With rev-vdW-DF2 with HSE06 band edges, we obtain for the chromium interstitial in MgZn3Se4 (#215) (ordered alloy, chemical potentials referenced to the elemental phases) (remark: a lower state may be missing; not checked against measurements) a defect formation energy with EF halfway between the VBM and CBM of 2.04 eV and a thermodynamically stable charge state at EF = E_VBM + Eg/2 of 1 e.

Calculations on substitutional iron on the zinc site in zinc-blende ZnS (#216) (chemical potentials referenced to the elemental phases) with r²SCAN with HSE06 band edges (remark: not checked against measurements) yield a defect formation energy with EF halfway between the VBM and CBM of 1.11 eV and a thermodynamically stable charge state at EF = E_VBM + Eg/2 of 0.00 e.

Calculations on the silicon interstitial in Ga7AlAs8 (#216) (ordered alloy, chemical potentials referenced to the elemental phases) with rev-vdW-DF2 with HSE06 band edges (remark: a lower state may be missing; not checked against measurements) yield a defect formation energy with EF halfway between the VBM and CBM of 3.56 eV and a thermodynamically stable charge state at EF = E_VBM + Eg/2 of 2 e.

Calculations on substitutional tantalum on the bismuth site in rhombohedral Bi2Se3 (#166) (chemical potentials referenced to the elemental phases) with r²SCAN+rVV10 with HSE06 band edges (remark: not checked against measurements) yield a defect formation energy with EF halfway between the VBM and CBM of -1.00 eV and a thermodynamically stable charge state at EF = E_VBM + Eg/2 of 2 e.

With DFT-HSE06, we obtain for Sn on As's site in Al2SbAs (P-4m2) (an ordered alloy, with the pure elements as reservoirs) (remark: not checked against measurements) a defect formation energy with EF halfway between the VBM and CBM of 2.06 eV, a thermodynamically stable charge state at EF = E_VBM + Eg/2 of -1 e, a formation energy in the 0 charge state with the Fermi level at the valence band maximum of 2.40 eV and a formation energy in the -1 charge state with the Fermi level at the valence band maximum of 2.73 eV.

With rev-vdW-DF2 with HSE06 band edges, we obtain for substitutional lanthanum on the indium site in InAl3As4 (#215) (ordered alloy, chemical potentials referenced to the elemental phases) (remark: not checked against measurements) a defect formation energy with EF halfway between the VBM and CBM of -0.06 eV and a thermodynamically stable charge state at EF = E_VBM + Eg/2 of 0.00 e.

Calculations on substitutional selenium on the antimony site in GaAlSb2 (#115) (ordered alloy, chemical potentials referenced to the elemental phases) with DFT-HSE06 (remark: not checked against measurements) yield a defect formation energy with EF halfway between the VBM and CBM of -0.41 eV, a thermodynamically stable charge state at EF = E_VBM + Eg/2 of 1 e and a formation energy in the +1 charge state with the Fermi level at the valence band maximum of -0.96 eV.

With r²SCAN+rVV10 with HSE06 band edges, we obtain for the hydrogen interstitial in Al4Sb3As (#215) (ordered alloy, chemical potentials referenced to the elemental phases) (remark: a lower state may be missing; not checked against measurements) a defect formation energy with EF halfway between the VBM and CBM of 1.09 eV and a thermodynamically stable charge state at EF = E_VBM + Eg/2 of -1 e.

With r²SCAN+rVV10 with HSE06 band edges, we obtain for the tantalum interstitial in alpha-MoTe2 (chemical potentials referenced to the elemental phases) (remark: a lower state may be missing; not converged with the cell's size; not checked against measurements) a defect formation energy with EF halfway between the VBM and CBM of 1.88 eV and a thermodynamically stable charge state at EF = E_VBM + Eg/2 of 0.00 e.

Calculations on substitutional scandium on the aluminum site in MgAl2O4 spinel (#227) (chemical potentials referenced to the elemental phases) with rev-vdW-DF2 with HSE06 band edges (remark: not checked against measurements) yield a defect formation energy with EF halfway between the VBM and CBM of -0.47 eV and a thermodynamically stable charge state at EF = E_VBM + Eg/2 of 0.00 e.

Calculations on substitutional tantalum on the zinc site in inverse spinel Zn2SnO4 (#91) (substitutional 4a site bonded to 6 O, mean bond length at the site 2.13 Å, atoms exchanged with the pure elemental phases) with DFT-HSE06 (remark: a lower state may be missing; a hybrid suits this metal reservoir poorly; not checked against measurements) yield a defect formation energy with EF halfway between the VBM and CBM of -4.92 eV, a thermodynamically stable charge state at EF = E_VBM + Eg/2 of 3 e, a formation energy in the +3 charge state with the Fermi level at the valence band maximum of -9.89 eV and a formation energy in the +2 charge state with the Fermi level at the valence band maximum of -6.79 eV.

With r²SCAN with HSE06 band edges, we obtain for substitutional strontium on the barium site in tetragonal BaTiO3 (#99) (chemical potentials referenced to the elemental phases) (remark: the perfect host is probably unstable at 0 K; not checked against measurements) a defect formation energy with EF halfway between the VBM and CBM of -0.13 eV and a thermodynamically stable charge state at EF = E_VBM + Eg/2 of 0.00 e.